DFT results

According to HSE06, BaZn$_{2}$Si$_{2}$O$_{7}$ (space group Cmcm) has a computed E$_{g}$^dir of 5.43 eV and a computed E$_{g}$ (with SOC) of 5.27 eV. At the r2SCAN level, Pd8TeSe2 (space group C2/m) shows a number of 4d electrons per palladium atom in filled states of 9.3, a Pd 4d-band center vs. E$_{F}$ (occupied states) of -2.71 eV, a number of 5s electrons per tellurium atom in filled states of 1.8, a Te 5s-band center vs. E$_{F}$ (occupied states) of -12.43 eV, a number of 5p electrons per tellurium atom in filled states of 3.9 and a Te 5p-band center vs. E$_{F}$ (occupied states) of -5.03 eV. According to r2SCAN, HgZnF$_{5}$ (space group C2/c) has a real part ε$_{1}$ of the complex permittivity for 633 nm light of 0.16 and an imaginary permittivity ε″ at 633 nm of 1.8. According to HSE06, NaAgNpCl$_{6}$ (space group P$\bar{3}$1c) has a computed electronic band gap of 3.08 eV. According to r2SCAN, Ti$_{2}$MoB$_{2}$ (space group P4/mbm) has a Ti 3d projected DOS at the Fermi level (states/eV per Ti atom) of 0.55, a Mo 4d projected DOS at the Fermi level (states/eV per Mo atom) of 0.79 and a B 2p projected DOS at the Fermi level (states/eV per B atom) of 0.15. At the r2SCAN level, SrMg3Pd2 (space group P6/mmm) shows an interband part of Im ε(ω) at a photon energy of 3 eV of 5.1 and an interband part of Im ε(ω) at a photon energy of 5 eV of 3.1. According to r2SCAN+rVV10, TaSiSe (space group P4/nmm) has a bulk modulus of 68 GPa. According to r2SCAN, MnPd$_{2}$Cu (space group I4/mmm) has an average QTAIM atomic volume of Mn of 10.7 Å^3, an average QTAIM atomic volume of Pd of 16.8 Å^3 and an average QTAIM atomic volume of Cu of 11.8 Å^3. According to r2SCAN, Bi$_{3}$In$_{4}$S$_{10}$ (space group P$\bar{1}$) has an electron DOS mass m$_{de}$ of 0.46 m_0, a conduction band effective density of states N$_{c}$ at 300 K of 7.9e+18 per cm³, a splitting between the lowest and second-lowest conduction bands of 0.01 eV, an effective mass (holes) of 1.9 m_0, a hole DOS mass m$_{dh}$ of 1.8 m_0 and a valence-band effective DOS at 300 K of 6e+19 per cm³. At the r2SCAN+rVV10 level, C4H10Al3FNO13P3 (space group P-1) shows an average electron effective mass of 0.78 m_0. According to r2SCAN, Sc6CoIn2 (space group P-62m) has a reflectance (λ = 450 nm) of 45 %, a reflectance (λ = 550 nm) of 43 %, a reflectance (λ = 633 nm) of 50 % and a reflectance (λ = 650 nm) of 50 %. According to r2SCAN, Cd$_{3}$Sc$_{2}$Ge$_{3}$O$_{12}$ garnet has a principal component of the electric field gradient at the germanium site of -4.59 ×10²¹ V/m², a quadrupole asymmetry parameter for germanium of 0.00, a modulus of the germanium nuclear quadrupole coupling e²Qq/h of 21.8 MHz, a highest-frequency Ge NQR line of 3.63 MHz, a principal component of the electric field gradient at the oxygen site of 8.44 ×10²¹ V/m² and a quadrupole asymmetry parameter for oxygen of 0.14. According to r2SCAN+rVV10 shifted to the HSE06 gap, C$_{6}$H$_{11}$Cl$_{5}$OZr (space group P$\bar{1}$) has a n (λ = 589 nm, E at 46° to a) of 1.72, a principal refractive index at 589 nm (axis inclined 27° to c) of 1.76 and a RI at 589 nm (vibration direction 41° from b) of 1.80. According to r2SCAN, Ag$_{5}$ZnAl$_{6}$ (space group C2/m) has an unscreened Drude plasma frequency ħω_p of 7.31 eV, a lowest of the three principal unscreened plasma energies of 6.26 eV, an energy of the lowest-lying plasmon of 13.10 eV, a LSPR quality factor −ε′/ε″ (λ = 633 nm) of 0.94, a solar absorptivity of the opaque material of 21 % and a light transmittance τ$_{v}$ of a 10 nm layer of 20 %. At the r2SCAN level, Pa$_{2}$AsN$_{2}$ (space group P$\bar{3}$m1) shows a free-carrier plasma frequency of 1.07 eV, a root mean square (RMS) electron velocity on the Fermi surface of 1.56 ×10⁵ m/s, a resistivity–mean free path product (ρλ) of 70.6 ×10⁻¹⁶ Ω m², a smallest principal plasma frequency of 0.82 eV, a Drude plasma energy (maximum over directions) of 1.45 eV and an electrical resistivity times electron mean free path (ρ·λ) for transport along the best axis of 40.0 ×10⁻¹⁶ Ω m². According to r2SCAN, Sr$_{5}$Mo$_{2}$N$_{7}$ (space group P$\bar{1}$) has an average QTAIM atomic volume of Sr of 18.3 Å^3, an average QTAIM atomic volume of Mo of 12.6 Å^3 and an average QTAIM atomic volume of N of 19.0 Å^3.